trigonal InGaP₂ (#156); r²SCAN; density 4.455 g/cm³; mean distance to the nearest neighbour 2.414 Å; lattice constant a 4.002 Å; lattice constant c 6.624 Å; mean distance from the P site to its 4 nearest neighbours 2.463 Å
monoclinic In₃AlSb₄ (#6); GGA-PBE; lattice constant a 7.979 Å; lattice constant b 4.604 Å; lattice constant c 15.18 Å; density 5.114 g/cm³; mean distance to the nearest neighbour 2.794 Å; β of the conventional cell 90.03 °
rhombohedral GaAl₄As₅ (#160), under uniaxial strain of +2.4% in the [0001] direction; LDA; energy relative to the unstrained cell 5.317 meV/atom; uniaxial stress, positive in tension 3.165 GPa
tetragonal SrPbTi₂O₆ (#123); HSE; calculated band gap 3.23 eV [measured: Pb0.5Sr0.5TiO3 (alloy): optical gap 3.55 eV (film)]
monoclinic NbVO₅ (#8), (001) plane strained biaxially by +0.8%; GGA-PBEsol; lowest optical phonon at the zone centre (negative if imaginary) 44.73 cm⁻¹; mean electronic relative permittivity 5.879; long-wavelength refractive index (mean over directions) 2.425
rhombohedral Li₂Zn (#160); GGA-PBE (remark: doubtful); lattice constant c 21.18 Å
trigonal ZrMoN₂ (#164), (11-20) plane strained biaxially by +3%; GGA-PBE; strain normal to the (11-20) plane -1.938 %
GeSnS2 (P4mm); rev-vdW-DF2 (remark: doubtful); lattice constant c 4.114 Å